Simulation summary

According to r2SCAN+rVV10, TlTaI2Cl6 (No. 2) has a density of 4.70 g/cc, an energy above the lowest-energy combination of other phases of 38 meV/atom and a cohesive energy (E_coh) of 3.39 eV/atom.
At the the Bethe-Salpeter equation (on r2SCAN's bands) level, Cd2OF2 (Cc) shows a lowest singlet exciton binding energy from the Bethe–Salpeter equation of 0.385 eV and an energy offset ΔE of the lowest optically bright exciton from the lowest singlet state of 23 meV.
According to r2SCAN+rVV10, averaged at 300 K, AsSeI (No. 19) has an avg. mh* of 1.657 m0.
According to r2SCAN+rVV10, Pb3In2Se3Cl2 (R3m) has a cell volume per atom of 29.9 Å^3/atom.
According to r2SCAN, initial state alone, LaPd2B2C (No. 139) (element: Pd) has a mean initial-state Pd 3d5/2 core-level binding energy of 336.40 eV and a range of initial-state Pd 3d5/2 binding energies across sites of 0.00 eV.
At the r2SCAN+rVV10, averaged at 300 K level, SrAgP (No. 194) shows an avg. mh* of 0.20 m0.
At the DFT (r2SCAN) level, MgPdZn2 (No. 216) shows a density of 7.27 g/cc, a cohesive energy (E_coh) of 2.56 eV/atom and a D(EF) of 0.267 per eV per atom.
According to hybrid DFT (HSE06), K2CeF6 (No. 189) has a computed smallest direct gap of 4.47 eV.
According to DFT (r2SCAN), LiMgAuIn (No. 216) has an ωp,mid/ωp,max (principal values) of 1.
At the DFT (r2SCAN) level, ScClF2 (No. 123) shows a high-frequency relative permittivity of 2.60, a wavenumber of the softest optical phonon of 79 cm-1, a highest Γ-point phonon frequency including LO–TO splitting of 625 cm-1, a largest principal refractive index of 1.77 and a largest principal value of Z*(Sc) of 4.65 e.
According to r2SCAN+rVV10, Zr2N2ICl (No. 166) has a smallest splitting between the lowest and next conduction bands near the conduction band minimum of 0.00 eV, a smallest separation ΔE_min to the next band for near-edge hole states of 0.00 eV and a hole effective mass averaged in the layer plane of 0.49 m0.
According to r2SCAN+rVV10, NbOCl2 (No. 31) has a density of 3.71 g/cc, an energy above the lowest-energy combination of other phases of -37 meV/atom and a cohesive energy (E_coh) of 5.19 eV/atom.
According to DFT (r2SCAN), K2Ca2NF3 (No. 166) has a formation energy of -2.58 eV/atom.
At the r2SCAN, from the optical spectrum level, Cs2RbCl2 (R-3m) shows a plasma frequency of the Drude term of 1.68 eV.
According to phonons alone in r2SCAN, at 300 K, CaPdH2 (P4/mmm) has a mean free path of conduction electrons at room temperature with the r2SCAN meta-GGA of 16.3 nm.
At the DFT (r2SCAN) level, BaGe2 (Fd-3m) shows a solar absorptance of a flat surface of 25 %, a Q_LSP (−ε′/ε″) at 633 nm of 0.98, a reflectance at 633 nm of 68 %, a daylight transmittance at a film thickness of 10 nm of 35 %, a ΔR between polarizations at 633 nm of 0 points and an ωp,mid/ωp,max (principal values) of 1.
At the DFT (r2SCAN) level, ordered Mg0.125Zn0.875 (No. 187) shows a formation energy of 0.00 eV/atom.
At the DFT (r2SCAN) level, BeZrN2 (No. 156) (remark: without LO-TO splitting) shows a highest Γ-point phonon frequency of 871 cm-1.
At the DFT (r2SCAN) level, Mg(SCN)2 (C2/m) shows an electronic dielectric permittivity εel (r2SCAN meta-GGA) of 3.06.
At the Boltzmann equation in PET-MAD, on a structure that the potential relaxed and DFT didn't level, KSbS2 (No. 15) (temperature: 300) shows a coherence (tunnelling) conductivity normalised to total κL at room temperature (BTE, MLIP force constants) of 14 %, a Γ_4ph/Γ_total of heat-carrying modes (300 K, BTE, ML potential) of 11 % and a phonon mean free path at which the normalized cumulative κL reaches 0.5 (BTE with an MLFF, T = 300 K) of 9.8 nm.
According to r2SCAN+rVV10, averaged at 300 K, In2Se3 (Cc) has an avg. mh* of 0.72 m0.
At the DFT (r2SCAN) level, Li13Pb3 (No. 166) shows a Fermi velocity (RMS average) of 5.72 10⁵ m/s and an ωp,mid/ωp,min of 1.6.
According to r2SCAN, from the optical spectrum, LuRh2 Laves phase has a plasma frequency of the Drude term of 3.84 eV.
According to r2SCAN+rVV10, YInS3 (No. 148) (remark: with a line 91% as strong at 228 cm⁻¹) has a wavenumber of the most intense Raman band of 340 cm-1.
At the r2SCAN+rVV10 level, PrBr3 (No. 176) shows a density of 5.22 g/cc and an energy above the lowest-energy combination of other phases of -248 meV/atom. In experiments on it, the density is 5.28 g/cm³.
At the DFT (r2SCAN) level, Ca2Ti3O8 (P2/m) shows a formation energy of -3.26 eV/atom.
At the hybrid DFT (HSE06) level, Mg6SbPN2 (No. 123) shows a computed smallest direct gap of 1.82 eV, a computed SOC-corrected band gap of 1.63 eV, a density of 3.54 g/cc and an energy above the lowest-energy combination of other phases of 15 meV/atom.
At the r2SCAN+rVV10 level, La2O2(C4O4) (No. 12) shows a net spin moment of 0.00 μ_B/atom.
According to DFT (r2SCAN), SrIn4 (No. 12) has a cell volume per atom of 29.2 Å^3/atom.
At the DFT (r2SCAN) level, LiAlI4 (No. 82) shows a high-frequency relative permittivity of 3.45.
According to r2SCAN+rVV10, Hg3HfTe2F6 (P-3m1) has a frequency of the lowest Γ-point optical mode of -49 cm-1 and a highest Γ-point phonon frequency including LO–TO splitting of 596 cm-1.
According to r2SCAN+rVV10, Tl2CdInTe5 (No. 44) has a formation energy of -0.33 eV/atom.